Computed values

compound & symmetry & system & method & result \\
\hline
Ba₄Nb₂O₉ & P6₃/m, hexagonal & - & DFT-r2SCAN & ρ 5.49 g/cm³; E_coh per atom 6.25 eV per atom \\
Rb₂HfO₃ & Cmcm, orthorhombic & gap: HSE06, wavelength: 589, thickness: 500 & r²SCAN with independent particles and HSE06's gap & spread in the absorption edge across light polarizations 0.90 eV; abs. coeff. (589 nm) 0.00 per μm; theoretical maximum solar cell efficiency for a film 500 nm thick 0.0 %; high-frequency dielectric constant ε∞ in the independent-particle approximation 3.06; reciprocal dispersive power 46.1 \\